1. Cd2HgMg2Te5 [Imm2, #44]: hybrid DFT (HSE06) calculated energy band gap 1.80 eV
2. Cr2Mn [Cmcm, #63], +1.6% biaxial strain in (010), no Poisson relaxation: DFT (r2SCAN) average nearest-neighbor distance 2.410 Å, distance from manganese to the closest atom in its first coordination shell 2.434 Å, maximum distance from Mn to its first-shell neighbors 2.853 Å
3. AcAgOSe [P4/nmm, #129], under biaxial strain of +0.5% in the (110) plane: DFT (r2SCAN) elastic strain energy 0.384 meV per atom, avg. in-plane stress (+ = tension) 0.575 GPa
4. Ba5In [P4/mmm, #123]: AM05 (remark: doubtful: it includes the strain energy of another functional's geometry) heat of formation -0.12 eV atom⁻¹